Calculations on VCo₂Sn [Fm-3m] with DFT (LDA) yield a magnetization M of 0.61 μB per atom. Measurements on it find a saturation moment per atom of 0.302 μB (L2_1 Heusler).
Calculations on the neutral Mg vacancy in ordered Mg₀.₅Zn₀.₅O [R-3m] (cell size N_atoms = 64) with DFT (r2SCAN) yield a maximum local spin moment of 0.157 μ_B.